crystal, symmetry, case, theory, remark, formation energy [eV]
Ti4NbCN4, R-3m, "neutral Ti vacancy (next to 6 N), 40-atom cell, from the pure elements", DFT-HSE06, doubtful: it includes the strain energy of another functional's geometry, 3.25
ZrPdZn11, P-1, "neutral Zn vacancy (next to 10 Zn), 26-atom cell, from the pure elements", DFT-HSE06, doubtful: it includes the strain energy of another functional's geometry, 0.69
Cd4Sn5GeO16, P-1, "neutral native tin interstitial, 26-atom cell, from the pure elements", DFT (LDA), doubtful: it includes the strain energy of another functional's geometry, -0.08
CuGaSi2O6, R3, "neutral Cu-on-Ga antisite, 40-atom cell, from the pure elements", DFT-r2SCAN, -, 1.54
Ca2RhGeSn, C2/m, "neutral germanium monovacancy, 30-atom cell, from the pure elements", MACE-MPA-0 (machine-learned potential), -, 2.04
Pd12CuSn6, R-3, "neutral tin monovacancy, 38-atom cell, from the pure elements", SevenNet-l3i5 (machine-learned potential), -, 2.22
La8As3P3N, R-3m, "neutral arsenic antisite on the phosphorus site, 30-atom cell, from the pure elements", DFT-r2SCAN, -, 0.05
Ti2W2C3, R3m, "neutral carbon monovacancy (next to 6 Ti), 28-atom cell, from the pure elements", DFT-HSE06, doubtful: it includes the strain energy of another functional's geometry, 1.76
KIrS2, R-3m, "neutral iridium monovacancy, 28-atom cell, from the pure elements", SevenNet-0 (machine-learned potential), -, 1.07
ZrRhPdAl, I-4m2, "neutral palladium antisite on the rhodium site, 32-atom cell, from the pure elements", MACE-MPA-0 (machine-learned potential), -, 0.24
In5S7, C2/m, "neutral sulfur monovacancy (site 1 of 4), 36-atom cell, S-rich", PET-OMat-S (machine-learned potential), -, 1.37
ZrS2Br2, -, "neutral sulfur monovacancy (site 1 of 2) in a sheet, 30-atom cell, from the pure elements", DFT-PBEsol, -, 0.48